Calculated properties

Task: estimate the PBEsol result for ordered AgGa<sub>0.5</sub>Al<sub>0.5</sub>O<sub>2</sub> [I-4].
Answer: E<sub>form</sub> -1.52 eV/atom

Q: What does r2SCAN give for LaMoN<sub>3</sub> [Ama2]?
A: The E<sub>form</sub> is -1.08 eV/atom.

Q: What does PET-OMat-S (machine-learned potential) give for TiMo<sub>2</sub> [Cmmm]?
A: The E<sub>form</sub> is -0.08 eV/atom.

Q: What does PBEsol give for LaZrC [Pmmn]?
A: The E<sub>form</sub> is -0.43 eV/atom.

Task: estimate the r2SCAN+D3(BJ) result for VNO<sub>2</sub>F<sub>6</sub> [Cmmm].
Answer: E<sub>form</sub> -2.01 eV/atom

Q: What does HSE06 give for Mn2AlSi2 [P-3m1] (remark: not the ground state)?
A: The E<sub>form</sub> is 0.16 eV/atom.

Q: What does r2SCAN give for HfTi<sub>2</sub>GeO<sub>8</sub> [Immm]?
A: The E<sub>form</sub> is -3.01 eV/atom.

Q: What does AM05 give for WRu<sub>2</sub>Cu [Pmmm]?
A: The E<sub>form</sub> is 0.12 eV/atom.

Q: What does r2SCAN give for MgCdAg2Sc2Te6 [P1]?
A: The E<sub>form</sub> is -0.79 eV/atom.

Task: estimate the WC result for LiNbRhTl [F-43m].
Answer: E<sub>form</sub> -0.20 eV/atom

Q: What does PBEsol give for Cr3PtN [Pm-3m] (remark: not the ground state; doubtful)?
A: The E<sub>form</sub> is -0.41 eV/atom.

Task: estimate the MACE-MPA-0 (machine-learned potential) result for NiCu<sub>3</sub>In<sub>2</sub> [P-3m1].
Answer: E<sub>form</sub> 0.01 eV/atom

Q: What does r2SCAN give for MgAl<sub>2</sub>Te<sub>4</sub> [I-4]?
A: The E<sub>form</sub> is -0.72 eV/atom.

Task: estimate the SCAN+rVV10 result for CaPb<sub>2</sub>Br<sub>5</sub>Cl [Cm] (remark: doubtful: it includes the strain energy of another functional's geometry).
Answer: E<sub>form</sub> -1.63 eV/atom

Task: estimate the PBEsol result for ordered SnSb<sub>0.5</sub>As<sub>2.5</sub> [Fmm2].
Answer: E<sub>form</sub> -0.02 eV/atom

Q: What does PET-OMAD-S (machine-learned potential) give for MgYAg<sub>2</sub> [Fm-3m]?
A: The E<sub>form</sub> is -0.33 eV/atom.

Task: estimate the r2SCAN result for InHBr [C2/m].
Answer: E<sub>form</sub> -0.53 eV/atom

Task: estimate the HSE06 result for Pd<sub>9</sub>MgZn<sub>2</sub> [P-3m1].
Answer: E<sub>form</sub> -0.47 eV/atom

Q: What does r2SCAN give for ordered Hf<sub>2</sub>AlSi<sub>0.5</sub>Ge<sub>1.5</sub> [Cm]?
A: The E<sub>form</sub> is -0.57 eV/atom.

Q: What does r2SCAN give for Sn<sub>6</sub>S<sub>3</sub>SeTe<sub>2</sub> [C2/m]?
A: The E<sub>form</sub> is -0.34 eV/atom.

Q: What does LDA give for Nb<sub>4</sub>Pt [I4/m] (remark: doubtful: it includes the strain energy of another functional's geometry)?
A: The E<sub>form</sub> is -0.25 eV/atom.

Task: estimate the PET-OMat-S (machine-learned potential) result for Ti<sub>3</sub>Ge [I4/mmm].
Answer: E<sub>form</sub> -0.39 eV/atom

Q: What does PBEsol give for TaTiB<sub>4</sub> [Pmma] (2 + 2 superlattice)?
A: The E<sub>form</sub> is -0.96 eV/atom.

Q: What does r2SCAN give for ZnTaN<sub>2</sub> [I4<sub>1</sub>/amd]?
A: The E<sub>form</sub> is -0.63 eV/atom.

Task: estimate the TM result for Ti<sub>3</sub>Pt<sub>2</sub>Ga [P4/mmm].
Answer: E<sub>form</sub> -0.77 eV/atom

Q: What does r2SCAN give for In5AlAs3Bi3 [P3m1]?
A: The E<sub>form</sub> is -0.19 eV/atom.

Task: estimate the BEEF-vdW result for CdGa<sub>4</sub>Bi<sub>4</sub>O [R3m] (remark: doubtful: it includes the strain energy of another functional's geometry).
Answer: E<sub>form</sub> -0.14 eV/atom

Q: What does optB86b-vdW give for chalcopyrite AgAlTe<sub>2</sub>?
A: The E<sub>form</sub> is -0.30 eV/atom.

Q: What does r2SCAN give for ordered Mg<sub>0.2</sub>Zn<sub>0.8</sub>S [R3m]?
A: The E<sub>form</sub> is -1.12 eV/atom.

Q: What does r2SCAN give for InCu2Sn4 [R-3m]?
A: The E<sub>form</sub> is 0.07 eV/atom.

Task: estimate the rVV10 result for ordered SnS<sub>1.5</sub>Te<sub>0.5</sub> [P-3m1].
Answer: E<sub>form</sub> -0.36 eV/atom

Task: estimate the PET-OMat-S (machine-learned potential) result for GeB<sub>2</sub>Se<sub>4</sub> [I422].
Answer: E<sub>form</sub> -0.06 eV/atom